Task: estimate the r2SCAN with spin–orbit coupling result for BaSn₂Te₃ [C2/c].
Answer: spin splitting of the valence band 0.00 meV, coefficient α of the SOC-induced valence-band spin splitting 0.00 eV Å, conduction band spin-splitting energy 0.00 meV and spin-splitting coefficient α for conduction electrons 0.00 eV Å

Task: estimate the r2SCAN with spin–orbit coupling result for scandium niobate [Pnc2].
Answer: spin splitting of the valence band 0.00 meV, conduction band spin-splitting energy 13 meV and spin-splitting coefficient α for conduction electrons 0.07 eV Å

Task: estimate the r2SCAN with spin–orbit coupling result for sodium ditungstate [Cmc2₁].
Answer: spin splitting of the valence band 0.00 meV, conduction band spin-splitting energy 57 meV and spin-splitting coefficient α for conduction electrons 0.42 eV Å

Q: What does r2SCAN with spin–orbit coupling give for CaMgSn2Se4 [P2/m]?
A: The spin splitting of the valence band is 0.00 meV, the coefficient α of the SOC-induced valence-band spin splitting is 0.00 eV Å, the conduction band spin-splitting energy is 0.00 meV and the spin-splitting coefficient α for conduction electrons is 0.00 eV Å.

Task: estimate the r2SCAN with spin–orbit coupling result for C₄₂H₂₄N₄ [P1̄].
Answer: spin splitting of the valence band 0.00 meV, coefficient α of the SOC-induced valence-band spin splitting 0.00 eV Å, conduction band spin-splitting energy 0.00 meV and spin-splitting coefficient α for conduction electrons 0.00 eV Å

Q: What does r2SCAN with spin–orbit coupling give for α-dibismuth trimolybdenum dodecaoxide?
A: The spin splitting of the valence band is 0.00 meV, the coefficient α of the SOC-induced valence-band spin splitting is 0.00 eV Å, the conduction band spin-splitting energy is 0.00 meV and the spin-splitting coefficient α for conduction electrons is 0.00 eV Å.

Task: estimate the r2SCAN with spin–orbit coupling result for ZrPO4 [Cm].
Answer: spin splitting of the valence band 1 meV, conduction band spin-splitting energy 3 meV and spin-splitting coefficient α for conduction electrons 0.08 eV Å

Task: estimate the r2SCAN with spin–orbit coupling result for Bi2Se3 [P-3m1].
Answer: spin splitting of the valence band 0.00 meV, coefficient α of the SOC-induced valence-band spin splitting 0.00 eV Å, conduction band spin-splitting energy 0.00 meV and spin-splitting coefficient α for conduction electrons 0.00 eV Å

Q: What does r2SCAN with spin–orbit coupling give for Rb₄OF₂ [Pbam]?
A: The spin splitting of the valence band is 0.00 meV, the coefficient α of the SOC-induced valence-band spin splitting is 0.00 eV Å, the conduction band spin-splitting energy is 0.00 meV and the spin-splitting coefficient α for conduction electrons is 0.00 eV Å.

Q: What does r2SCAN with spin–orbit coupling give for RbYP₄O₁₂ [P2₁/c]?
A: The spin splitting of the valence band is 0.00 meV, the coefficient α of the SOC-induced valence-band spin splitting is 0.00 eV Å, the conduction band spin-splitting energy is 0.00 meV and the spin-splitting coefficient α for conduction electrons is 0.00 eV Å.

Q: What does r2SCAN with spin–orbit coupling give for Rb6IBr2Cl3 [C2/m]?
A: The spin splitting of the valence band is 0.00 meV, the coefficient α of the SOC-induced valence-band spin splitting is 0.00 eV Å, the conduction band spin-splitting energy is 0.00 meV and the spin-splitting coefficient α for conduction electrons is 0.00 eV Å.

Task: estimate the r2SCAN with spin–orbit coupling result for Mg₃GeTe₄ [I4̄2m].
Answer: spin splitting of the valence band 11 meV, coefficient α of the SOC-induced valence-band spin splitting 0.28 eV Å and conduction band spin-splitting energy 0.00 meV

Q: What does r2SCAN with spin–orbit coupling give for CsTcF₈ [P4/nmm]?
A: The spin splitting of the valence band is 0.00 meV, the coefficient α of the SOC-induced valence-band spin splitting is 0.00 eV Å, the conduction band spin-splitting energy is 0.00 meV and the spin-splitting coefficient α for conduction electrons is 0.00 eV Å.

Task: estimate the r2SCAN with spin–orbit coupling result for C12H10O2 [P21/c].
Answer: spin splitting of the valence band 0.00 meV, coefficient α of the SOC-induced valence-band spin splitting 0.00 eV Å, conduction band spin-splitting energy 0.00 meV and spin-splitting coefficient α for conduction electrons 0.00 eV Å

Task: estimate the r2SCAN with spin–orbit coupling result for Zn₃P₂S₈ [P3̄m1].
Answer: spin splitting of the valence band 0.00 meV, coefficient α of the SOC-induced valence-band spin splitting 0.00 eV Å, conduction band spin-splitting energy 0.00 meV and spin-splitting coefficient α for conduction electrons 0.00 eV Å

Task: estimate the r2SCAN with spin–orbit coupling result for Cs₂SeBr₄ [I4/mmm].
Answer: spin splitting of the valence band 0.00 meV, coefficient α of the SOC-induced valence-band spin splitting 0.00 eV Å, conduction band spin-splitting energy 0.00 meV and spin-splitting coefficient α for conduction electrons 0.00 eV Å

Task: estimate the r2SCAN with spin–orbit coupling result for Ba₄LuSbO₈ [Cmmm].
Answer: spin splitting of the valence band 0.00 meV, coefficient α of the SOC-induced valence-band spin splitting 0.00 eV Å, conduction band spin-splitting energy 0.00 meV and spin-splitting coefficient α for conduction electrons 0.00 eV Å

Q: What does r2SCAN with spin–orbit coupling give for Cs₄TlF₅ [I4]?
A: The spin splitting of the valence band is 0.00 meV and the conduction band spin-splitting energy is 96 meV.

Task: estimate the r2SCAN with spin–orbit coupling result for RaPdTeO6 [P312].
Answer: spin splitting of the valence band 110 meV and conduction band spin-splitting energy 12 meV

Q: What does r2SCAN with spin–orbit coupling give for Cs4BaCa3F12 [Im-3m]?
A: The spin splitting of the valence band is 0.00 meV, the coefficient α of the SOC-induced valence-band spin splitting is 0.00 eV Å, the conduction band spin-splitting energy is 0.00 meV and the spin-splitting coefficient α for conduction electrons is 0.00 eV Å.

Task: estimate the r2SCAN with spin–orbit coupling result for Bi2Ti4O11 [C2/c].
Answer: spin splitting of the valence band 0.00 meV, coefficient α of the SOC-induced valence-band spin splitting 0.00 eV Å, conduction band spin-splitting energy 0.00 meV and spin-splitting coefficient α for conduction electrons 0.00 eV Å

Task: estimate the r2SCAN with spin–orbit coupling result for C₄H₆N₆O₆ [P1̄].
Answer: spin splitting of the valence band 0.00 meV, coefficient α of the SOC-induced valence-band spin splitting 0.00 eV Å, conduction band spin-splitting energy 0.00 meV and spin-splitting coefficient α for conduction electrons 0.00 eV Å

Task: estimate the r2SCAN with spin–orbit coupling result for sodalite-type Cd₄Al₆O₁₂Te.
Answer: spin splitting of the valence band 0.00 meV and conduction band spin-splitting energy 0.00 meV

Q: What does r2SCAN with spin–orbit coupling give for Tl₂Ni₃PdSe₆ [P3̄m1]?
A: The spin splitting of the valence band is 0.00 meV, the coefficient α of the SOC-induced valence-band spin splitting is 0.00 eV Å, the conduction band spin-splitting energy is 0.00 meV and the spin-splitting coefficient α for conduction electrons is 0.00 eV Å.